HfAuIn in F-43m, #216
functional: PBEsol
E_f: -0.44 eV atom⁻¹

Sc2N in I4_1/amd, #141
functional: r2SCAN+rVV10
remark: doubtful: it includes the strain energy of another functional's geometry
E_f: -1.47 eV atom⁻¹